Computed values

Crystal, Symmetry, Case, Method, Remark, Result
amorphous InGaZnO4, -, "Ga atom (bonded to 4 O at 1.78 to 1.94 Å), defect-free, quenched sample 1", HSE06 on r2SCAN geometries, such values missed their lab check; a learned potential made the glass, C_Q(⁷¹Ga) 25.6 MHz
the intermediate in the aqueous cleavage of the Si-O bond of Si(OH)2-O in the ring Si(OH)2O(SiH2O)3 (a cluster model of SiO2) by OH⁻, -, "3 further explicit waters, etchant at 1 mol/L, associative path; at this point: adduct", B3LYP-D4/C-PCM, -, internuclear distance of the scissile Si–O bond to the leaving group 1.692 Å
reaction of WCl5 with CH3OH to form W(CH3O)Cl4 and HCl in the gas phase, -, -, transition-state theory with Eckart tunneling on ωB97M-V//ωB97X-D3(BJ), "this method missed its lab check on rates; overstated, as the saddle lies below the reactants; strong spin-orbit coupling is left out", decadic logarithm of the fraction of reactive collisions in the infinite-pressure limit at 100 °C -3.5; decadic logarithm of the fraction of reactive collisions in the infinite-pressure limit at 200 °C -3.8; decadic logarithm of the fraction of reactive collisions in the infinite-pressure limit at 300 °C -3.9; decadic logarithm of the fraction of reactive collisions in the infinite-pressure limit at 400 °C -4.0
gaseous TaCl3(OH), -, name: trichloro(hydroxo)tantalum, binary-encounter-Bethe (BEB) theory on Hartree-Fock orbitals with an ωB97M-V threshold, not checked against measurements; Hartree-Fock's electronic state may differ from DFT's, total electron-impact ionization cross section at 8 eV 0.0429 Å²; total electron-impact ionization cross section at 10 eV 0.261 Å²; total electron-impact ionization cross section at 12 eV 0.457 Å²; total electron-impact ionization cross section at 15 eV 1.63 Å²; total electron-impact ionization cross section at 20 eV 5.20 Å²; total electron-impact ionization cross section at 30 eV 9.93 Å²
diamond cubic Si, Fd-3m, "Al on Si's site next to In on Si's site, charge -1, spin 1/2, about C3v symmetry, nucleus: Si with 4 Si at 2.35 to 2.36 Å, 7.92 Å from the atom with the most spin, mean of 3 alike", HSE06, the isotropic part lacks core polarization, ²⁹Si principal hyperfine coupling constant (smallest in magnitude) -8.43 MHz; intermediate-magnitude principal value of the ²⁹Si hyperfine tensor -8.76 MHz; silicon-29 hyperfine interaction along the principal axis of strongest coupling -13.5 MHz
tetragonal MoSi2 (moly disilicide), #139, "vacancy-assisted Ta migration, Mo-site substitutional–vacancy pair, vacancy also on the Mo site", optB86b-vdW on r2SCAN geometries, the same calculation in r2SCAN missed its lab check; may not be converged with the cell's size; a structure wasn't relaxed in its final electronic state; an upper bound, activation energy of diffusion at a fixed vacancy concentration 5.94 eV
amorphous SiO2 with 4.1 OH groups/nm², -, "C atom (in C7H18NSi, which has no bond to the surface; bonded to 2 H and 2 C; one of 2 alike) of reacted trimethyl(pyrrolidino)silane (turned into C7H18NSi (with H from the slab, with no bond to the surface)), adsorbed at an areal density of 0.69/nm²", r2SCAN ΔSCF on r2SCAN+rVV10 geometries, "its lab check passed, but had no case like this; one small patch, and a learned potential made the glass; the surface is metastable, as it has a lower form; other products may be lower", C 1s XPS binding energy referred to the vacuum level of the surface before adsorption and calibrated to a single measured peak 290.59 eV
perovskite SrTiO3 supercell of 8 formula units with 1 Ti replaced by Sr and 1 O removed, -, "lowest-energy configuration found, zero stress, space group P1, pseudocubic axes with a ≤ b ≤ c", LDA, not checked against measurements, cell length a 3.863 Å; b-axis length 3.913 Å; c-axis length 3.933 Å; volume per formula unit 59.46 Å^3; mean metal–anion–metal bridging angle between octahedra 163.0 deg; largest departure of a unit-cell angle from 90° 0.4 deg
"wurtzite-structure AlN alloyed with Sc at 16.7% cation-site occupancy, Sc atoms filling entire columns along c", -, fully relaxed Al40Sc8N48 supercell, r2SCAN, -, piezoelectrically stiffened longitudinal sound velocity along the c axis 10.09 km s⁻¹
"aq. HO2⁻ oxidation of Si(SiH3)2(OH)-SiH3 (Si-Si bond, Si cluster model)", -, "no additional explicit water molecules, 1 M etchant, stepwise oxidation", DLPNO-CCSD(T)/CBS//B3LYP-D4 plus ωB97M-V/SMD solvation, "this method missed its lab check; with so few waters the separated reactants lie too high, so the etchant seems too reactive", ΔG‡ at 25 °C (maximum rise in G from the reactants or any prior minimum) 43.0 kJ/mol; log10 of the pseudo-first-order Eyring rate constant per bond in s⁻¹ at 25 °C and 1 mol/L etchant 5.3
orthorhombic NiSi (nickel monosilicide), #62, "freestanding NW (wire axis ∥ [100], D = 0.64 nm), modeled as a periodic Ni7Si7 cell of 14 atoms", RPBE on rescaled r2SCAN geometries, partly reconstructed from the ideal cut; functionals differ widely on its moments, largest local magnetic moment on any atom 0.07 μ_B; minimum local magnetic moment (negative if antiparallel to the largest) 0.00 μ_B; summed site magnetic moments Σm_i per 14-atom cell 0.30 μ_B
F-for-O substitution in amorphous In-Zn oxide with 1 In to every 5 Zn, -, "replacing O that was bonded to Zn at 1.93, 1.99, 2.04 and 2.07 Å, Fermi energy at the conduction band edge, with respect to ½F2 and ½O2", DD-PBE0, a learned potential made the glass; not checked against measurements; one site in one model, "defect formation energy, q = +1 -1.00 eV; defect formation energy, q = -1 0.71 eV"
"bare cubic TaN(100), distorted", -, "H2 adsorbed, 1.54 nm² cell, gas at 10 Pa", transition-state theory on r2SCAN+rVV10, not checked against measurements; a structure isn't fully relaxed; the ideal slab's distortion is peculiar to this cell, "log10(equilibrium coverage) of the molecularly adsorbed species at 250 °C, as a fraction of sites and with reactions neglected -8.3"
bare α-Al2O3(0001), -, "ordered monolayer of the carboxylic acid C12H24O2 (R-COOH → RCOO* + H*, R = undecyl, H* on a surface anion), 5.11 molecules per nm², 1 per cell", BEEF-vdW on rev-vdW-DF2 geometries, this kind of calculation missed its lab check; such changes were mostly too negative, coating-induced work function change Δφ from the vacuum level shift under flat-band conditions -0.26 eV
HfB12, Fm-3m, r2SCAN structure, LAK, -, "specific Sharvin conductance, (001) plane 0.508 ×10¹⁵ S/m²; specific Sharvin conductance, (110) plane 0.582 ×10¹⁵ S/m²; specific Sharvin conductance, (111) plane 0.602 ×10¹⁵ S/m²"
bare tungsten(110), -, "methoxo(methyl)bis(methylcyclopentadienyl)hafnium adsorbed on a full inhibitor layer of butylphosphonic acid (bound by BuPO3H2 → PC4H10O3* + ½ H2; 5.4 per nm²), A = 1.48 nm² per cell", r2SCAN+rVV10, not checked against measurements, ΔE_ads for the molecularly adsorbed state (negative = stable) -0.63 eV
gas-phase dissociation Ta(OMe)3⁻ → Ta(OMe)2⁻ + OCH3, -, -, ωB97M-V//ωB97X-D3(BJ), not checked against measurements; a ground state's spin is unsure; the ion is at best metastable, dissociation energy at 0 K 3.97 eV
gas-phase reaction SiCl3(OAc) → SiCl3 + OAc, -, -, a collision-limit estimate on r2SCAN-D4//PBE0-D3(BJ), not checked against measurements, upper limit of log10 k∞ (k∞ in s⁻¹) at 200 °C -28.1; upper limit of log10 k∞ (k∞ in s⁻¹) at 300 °C -19.7; upper limit of log10 k∞ (k∞ in s⁻¹) at 400 °C -13.8
"Y,Ga-codoped polar orthorhombic (Pca2_1) Hf0.5Zr0.5O2 with Y on 6.25% and Ga on 6.25% of the cation sites and compensating vacancies on 3.12% of the O sites", -, "zero stress, single Hf14Zr14Y2Ga2O62 SQS, homogeneous polarization switching via the tetragonal phase", r2SCAN, the same calculation in r2SCAN+rVV10 missed its lab check; the tetragonal structure is distorted; real films switch at far lower fields, "forward-switching intrinsic Ec, from the steepest gradient of the energy–polarization path 6.8 MV/cm; intrinsic coercive field for backward switching, from the steepest slope of the energy path 3.1 MV/cm"
reaction Mo(acac)3(g) + 3/4 NH3(g) → Mo(s) + 3 CH3CHO(g) + 21/8 C2H4(g) + 3/4 HCN(g) + 3 CO(g), -, acac: acetylacetonate, r2SCAN+rVV10//rev-vdW-DF2, "this method missed its lab check, putting depositions too far uphill", "reaction energy without zero-point or thermal corrections 10.24 eV; ΔG_rxn (200 °C, each gas at 1 bar) 3.47 eV; ΔG_rxn (300 °C, each gas at 1 bar) 2.21 eV; ΔG_rxn (400 °C, each gas at 1 bar) 0.97 eV"
zinc-blende gallium(III) antimonide, -, F on the Sb site (F_Sb), HSE06, "an unsure finite-size correction; spin-orbit coupling matters here, and is left out; a charge may not be stable", (2+/0) thermodynamic transition level above the valence band edge 0.07 eV; (2+/0) thermodynamic transition level below the conduction band edge 0.81 eV
C2H5* → CH3* + CH2* on Si-terminated CoSi2(111), -, -, harmonic transition-state theory on RPBE//rev-vdW-DF2, -, lg(k_fwd/s⁻¹) at 200 °C -6.2; lg(k_fwd/s⁻¹) at 300 °C -3.0; lg(k_fwd/s⁻¹) at 400 °C -0.6; log10 of the backward rate constant in site⁻¹ s⁻¹ at 300 °C and unit coverages -1.0
formation of the Cl⁺ fragment ion from gaseous SnCl2Br⁺ by neutral loss of SnClBr, -, -, ωB97M-V//ωB97X-D3(BJ), not checked against measurements, dissociation energy at 0 K 6.37 eV
polar orthorhombic HfO2 with Ti substituting for 6.25% of the cations, -, "single-domain (001) epitaxial film at -2% in-plane biaxial strain, single Hf30Ti2O64 SQS, 1 ∥ long axis, 3 ∥ polarization defined relative to the fluorite phase", r2SCAN, not checked against measurements, stiffness coefficient C44 99 GPa; stiffness coefficient C55 103 GPa; stiffness coefficient C66 154 GPa